monoclinic SrMg11Ni (space group C2/m) | HSE06 | electronic density of states near the Fermi level (within about 0.4 eV): 0.455 states/eV per atom
Hf2CoNiSi2 (space group R3m), Sb substituting for Si (next to 3 Co and 1 Ni), 1 in 8 | LDA | electronic density of states near the Fermi level (within about 0.4 eV): 0.978 states/eV per atom | total spin magnetic moment of the cell: 0.006 Bohr magnetons | maximum atom-resolved spin moment: 0.001 Bohr magnetons
tetragonal YScRuAg (space group P4mm) | r2SCAN | electronic density of states near the Fermi level (within about 0.4 eV): 0.520 states/eV per atom
trigonal SrMgZn2Ge2 (space group P-3m1), neutral point defect Ge_i, calculated in a cell of 24 atoms | AM05 | electronic density of states near the Fermi level (within about 0.4 eV): 0.278 states/eV per atom
Hf4ZnC2Sb (space group P-6m2) | PBEsol | electronic density of states near the Fermi level (within about 0.4 eV): 0.477 states/eV per atom
tetragonal Ti5Te4 (space group I4/m), point defect Cu_Ti (12-fold site), 1 of 15 replaced | PBEsol | electronic density of states near the Fermi level (within about 0.4 eV): 0.781 states/eV per atom
triclinic Ge10Si5C (space group P1), neutral point defect V_Ge (site 5 of 10), calculated in a cell of 32 atoms | r2SCAN | electronic density of states near the Fermi level (within about 0.4 eV): 0.149 states/eV per atom
tetragonal Nb3Au2 (space group I4/mmm), point defect Co_Au, 1 of 10 replaced | vdW-DF3-opt1 | electronic density of states near the Fermi level (within about 0.4 eV): 0.735 states/eV per atom
tetragonal Al2AsP (space group P4/mmm) | rSCAN (remark: doubtful) | electronic density of states near the Fermi level (within about 0.4 eV): 0.335 states/eV per atom
trigonal Mg2Tl (space group P31m), neutral point defect V_Tl (site 1 of 2), calculated in a cell of 54 atoms | PBEsol | electronic density of states near the Fermi level (within about 0.4 eV): 0.390 states/eV per atom
bcc Cr, point defect Y_Cr, 1 of 32 replaced | r2SCAN+SOC | electronic density of states near the Fermi level (within about 0.4 eV): 0.670 states/eV per atom
monoclinic HfSe3 (space group P21/m), point defect Nb_Se (site 1 of 3), 1 of 24 replaced | rVV10 | electronic density of states near the Fermi level (within about 0.4 eV): 0.226 states/eV per atom
YB6 (space group Pm-3m) | r2SCAN | electronic density of states near the Fermi level (within about 0.4 eV): 0.121 states/eV per atom
cubic Ti6PdIn (space group Pm-3), neutral point defect V_In, calculated in a cell of 32 atoms | r2SCAN-L | electronic density of states near the Fermi level (within about 0.4 eV): 1.382 states/eV per atom
Mg2Pt4Al3Ga (space group Pmm2) | r2SCAN | electronic density of states near the Fermi level (within about 0.4 eV): 0.383 states/eV per atom | energy of mixing ΔE_mix (reference states: MgPt2Ga2 and MgPt2Al2, both in space group Pmmn): -1.648 meV/atom
B11 TiAu, point defect Fe_Ti, 1 of 16 replaced | r2SCAN | electronic density of states near the Fermi level (within about 0.4 eV): 0.582 states/eV per atom | spin polarization ratio near the Fermi energy: 6.41 % | total spin magnetic moment of the cell: 3.716 Bohr magnetons | maximum atom-resolved spin moment: 3.229 Bohr magnetons